Simulation summary

r2SCAN run on BaCO3 (P-62m), (10-10) surface finished: IP = 4.53 eV